First-principles data

PBEsol predicts that tetragonal Pt$_2$RhAl$_3$ (P4/mmm) has a lowest optical-branch frequency at the BZ center (negative for an imaginary mode) of 52.97 cm⁻¹.

HSE06 predicts that Ba2AgMg4Al3 (P-4m2) has a lowest optical-branch frequency at the BZ center (negative for an imaginary mode) of -46.96 cm⁻¹.

PET-OMAD-S+D3(BJ) (machine-learned potential) predicts that tetragonal RbMg$_4$Bi$_3$ (P4/mmm) has a lowest optical-branch frequency at the BZ center (negative for an imaginary mode) of 46.12 cm⁻¹.

MACE-MPA-0+D3(BJ) (machine-learned potential) predicts that rhombohedral CuSiPS (R3m) has a lowest optical-branch frequency at the BZ center (negative for an imaginary mode) of 99.29 cm⁻¹.

EAM (force field) gives monoclinic Fe$_3$Pt$_2$Ni (C2/m) a lowest optical-branch frequency at the BZ center (negative for an imaginary mode) of 63.99 cm⁻¹.

LDA gives a sheet of TiSSe a lowest optical-branch frequency at the BZ center (negative for an imaginary mode) of 143.4 cm⁻¹.

PET-OMat-S (machine-learned potential) gives Sc4Si5Ge3 (Cm) a lowest optical-branch frequency at the BZ center (negative for an imaginary mode) of 105.7 cm⁻¹.

PET-OMat-S (machine-learned potential) gives trigonal AlMoN$_2$ (P$\bar{3}$m1) a lowest optical-branch frequency at the BZ center (negative for an imaginary mode) of 224.6 cm⁻¹.

MACE-MPA-0 (machine-learned potential) gives tetragonal InYPd$_5$AsP (P4mm) a lowest optical-branch frequency at the BZ center (negative for an imaginary mode) of 56.36 cm⁻¹.

PBEsol predicts that tetragonal ScPd$_8$ (I4/mmm) has a lowest optical-branch frequency at the BZ center (negative for an imaginary mode) of 126.5 cm⁻¹.

MACE-MPA-0 (machine-learned potential) predicts that tetragonal PtNi$_2$CuAl$_4$ (P4mm) has a lowest optical-branch frequency at the BZ center (negative for an imaginary mode) of 65.22 cm⁻¹.

PBEsol gives tetragonal MgZnS$_2$ (P$\bar{4}$m2) (+0.75% (001) biaxial strain) a lowest optical-branch frequency at the BZ center (negative for an imaginary mode) of 92.25 cm⁻¹, a mean high-frequency relative permittivity of 5.023, a polarization-averaged long-wavelength refractive index of 2.241 and a birefringence (n$_e$ − n$_o$) of -0.042.

MACE-MPA-0 (machine-learned potential) predicts that cubic BaGaO$_3$ (Pm$\bar{3}$m) has a lowest optical-branch frequency at the BZ center (negative for an imaginary mode) of 145.6 cm⁻¹.

r2SCAN gives AgCoO2 (R-3m) a lowest optical-branch frequency at the BZ center (negative for an imaginary mode) of -45.09 cm⁻¹.

PBEsol predicts that tetragonal Ni$_{12}$AlSi$_3$ (P4/mmm) has a lowest optical-branch frequency at the BZ center (negative for an imaginary mode) of 94.72 cm⁻¹.

MACE-MPA-0 (machine-learned potential) gives tetragonal AuIn$_4$ (I4$_1$/a) a lowest optical-branch frequency at the BZ center (negative for an imaginary mode) of 36.85 cm⁻¹.

PET-OMat-S (machine-learned potential) predicts that monoclinic Ag$_4$SnSiS$_6$ (Cm) has a lowest optical-branch frequency at the BZ center (negative for an imaginary mode) of 28.61 cm⁻¹.

PET-MAD-S 1.6 (machine-learned potential) predicts that cubic Cd$_2$Pd$_6$B (Fm$\bar{3}$m) has a lowest optical-branch frequency at the BZ center (negative for an imaginary mode) of 80.05 cm⁻¹.

PBEsol predicts that NaUN4 (R-3m) has a lowest optical-branch frequency at the BZ center (negative for an imaginary mode) of 106.8 cm⁻¹.

HSE06 gives tetragonal WCu$_2$Al (P4/mmm) a lowest optical-branch frequency at the BZ center (negative for an imaginary mode) of 132.0 cm⁻¹.

PBEsol predicts that tetragonal Sc$_3$Ni$_2$Ag (P4/mmm) has a lowest optical-branch frequency at the BZ center (negative for an imaginary mode) of 80.79 cm⁻¹.

SevenNet-l3i5 (machine-learned potential) predicts that cubic YVO$_3$ (Pm$\bar{3}$m) has a lowest optical-branch frequency at the BZ center (negative for an imaginary mode) of -187.0 cm⁻¹.

PBEsol predicts that orthorhombic CaGa$_2$Se$_2$Te$_2$ (Cccm) has a lowest optical-branch frequency at the BZ center (negative for an imaginary mode) of 36.80 cm⁻¹.

r2SCAN predicts that tetragonal Tl$_4$Bi$_3$Sb (I4/mmm) has a lowest optical-branch frequency at the BZ center (negative for an imaginary mode) of -71.58 cm⁻¹.

SevenNet-l3i5 (machine-learned potential) gives Hf2Re3Fe (R-3m) a lowest optical-branch frequency at the BZ center (negative for an imaginary mode) of 54.09 cm⁻¹.

MACE-MPA-0 (machine-learned potential) gives tetragonal NbCrPt$_6$ (P4/mmm) a lowest optical-branch frequency at the BZ center (negative for an imaginary mode) of 82.41 cm⁻¹.

HSE06+D3(BJ) gives triclinic C$_{18}$H$_{18}$Br$_2$N$_2$O$_2$ (P$\bar{1}$) (at 2 GPa) a lowest optical-branch frequency at the BZ center (negative for an imaginary mode) of 52.12 cm⁻¹.

rVV10 gives tetragonal Nb$_3$S$_2$ (I4/mmm) a lowest optical-branch frequency at the BZ center (negative for an imaginary mode) of 75.59 cm⁻¹.

r2SCAN gives rhombohedral Na$_3$VTe$_4$ (R3m) a lowest optical-branch frequency at the BZ center (negative for an imaginary mode) of 56.89 cm⁻¹.

r2SCAN gives tetragonal CdHg$_4$Se$_2$Te$_3$ (I$\bar{4}$m2) a lowest optical-branch frequency at the BZ center (negative for an imaginary mode) of 15.33 cm⁻¹.

r2SCAN gives trigonal LuZrSbO$_6$ (P312) a lowest optical-branch frequency at the BZ center (negative for an imaginary mode) of 87.09 cm⁻¹.

SevenNet-l3i5+D3(BJ) (machine-learned potential) predicts that trigonal HfSn$_3$SSe$_7$ (P3m1) has a lowest optical-branch frequency at the BZ center (negative for an imaginary mode) of 15.09 cm⁻¹.